First-principles data

At the DD-PBE0 on HSE06 geometries level, C on O's site in monoclinic ZrO2 [P21/c] (charge +3, spin 1/2, on the O site with 3 Zr at a mean 2.09 Å, about C1 symmetry, nucleus: Zr with 6 O at 2.06 to 2.21 Å and 1 C at 2.33 Å, 2.33 Å from the atom with the most spin) (remark: the isotropic part lacks core polarization) shows a ⁹¹Zr anisotropic hyperfine coupling constant b (A∥ = a + 2b) of -11.6 MHz.